Computed values

When alpha-V2O5 (Pmmn) is calculated with an independent-particle absorption spectrum (r2SCAN+U), the theoretical maximum solar cell efficiency for a film 100 nm thick is 5.9 %.
We ran an independent-particle absorption spectrum (r2SCAN+U) on monoclinic V3O7 (No. 15) and found that its theoretical maximum solar cell efficiency for a film 100 nm thick is 4.9 %.
We ran an independent-particle absorption spectrum (r2SCAN+U) on orthorhombic CuMnVO4 (No. 63) and found that its theoretical maximum solar cell efficiency for a film 100 nm thick is 18.9 %.
We ran an independent-particle absorption spectrum (r2SCAN+U) on rhombohedral Mg2MnWO6 (No. 146) and found that its theoretical maximum solar cell efficiency for a film 100 nm thick is 8.2 %.